1. Sc6SeS3 (P21/m): r2SCAN meta-GGA elastic constant (C46) 9.1 GPa